First-principles data

When Y3GaO6 (space group Cmc21) is calculated with DFT-PBEsol, the me* is 0.46 mₑ.